First-principles data

Formula  Theory  Remark  Upper limit of log10 k∞ (k∞ in s⁻¹) at 200 °C  Upper limit of log10 k∞ (k∞ in s⁻¹) at 300 °C  Upper limit of log10 k∞ (k∞ in s⁻¹) at 400 °C
gas-phase reaction RuCl4 → RuCl3 + Cl  a collision-limit estimate on ωB97M(2)//PBE0-D3(BJ)  not checked against measurements; a ground state's spin is unsure  -10.3  -5.3  -1.8